DFT results

With DFT-r2SCAN, we obtain for AgCu2AsSe4 (space group I-42m) an average volume per atom of 22.8 A^3/atom. Calculations on Al5P2AsSb2 (space group I-4m2) with PET-OMAD-S+D3(BJ) (machine-learned potential) yield a single-crystal elastic constant C44 of 43.69 GPa, a Poisson's ratio from the Hill-averaged bulk and shear moduli of 0.300, a Vickers hardness (empirical model) of 4.888 GPa, a polycrystalline longitudinal sound velocity of 5.573 km s⁻¹, a polycrystalline transverse sound velocity of 2.976 km s⁻¹ and a θ_D^el of 346.0 K.